Computed values

r2SCAN ΔSCF on r2SCAN+rVV10 geometries gives a C atom (bonded to 3 H and C) of intact adsorbed BuOH on dehydrated amorphous SiO2 with strained, exposed Si sites and 1.4 free OH/nm² (0.69 nm⁻² coverage) (remark: not checked against measurements; one small patch, and a learned potential made the glass; the surface is metastable, as it has a lower form) a core-level C 1s binding-energy shift (relative to C bonded to 3 H and C in gaseous BuOH) of 0.12 eV, an initial-state part of the C 1s shift (relative to C bonded to 3 H and C in gaseous BuOH) of 0.92 eV and a final-state (screening) part of the C 1s shift (relative to C bonded to 3 H and C in gaseous BuOH) of -0.80 eV.

RPBE//rev-vdW-DF2 gives the loss of one H atom from adsorbed CCHO to the Ru(10-11) surface, leaving CCO* and H* (remark: not checked against measurements) a reaction energy (each species adsorbed separately) of -0.58 eV.

r²SCAN gives a complex of Ga on the Zn site and a missing In atom (Ga_Zn–v_In) in monoclinic InGaZnO4 (P2/m, monoclinic) (row-ordered Ga/Zn, charge state -2, at the In site coordinated by 6 O (2.15–2.21 Å)) a Bader charge of O (mean over 2 atoms 3.3 Å from the defect's centre) of -1.28 e, a Bader charge of In (mean over 2 atoms 3.6 Å from the defect's centre) of 1.94 e, a Bader charge of O (mean over 2 atoms 4.0 Å from the defect's centre) of -1.29 e and a Bader charge of In (mean over 2 atoms 4.4 Å from the defect's centre) of 1.94 e.

r2SCAN with HSE06 band edges gives Cr in an interstitial position (Cr_i) in monoclinic HfO2 (remark: a lower state may be missing; a charge may not be stable; the carriers may be the host's own) a highest stable charge of 5 e.